Simulation summary

compound & space group & theory & Hill shear modulus [GPa] & Young's modulus (Voigt–Reuss–Hill average) [GPa] \\
\hline
monoclinic CuSnZn2O4 & C2/m, #12 & SevenNet-l3i5 (machine-learned potential) & 28.24 & 74.27 \\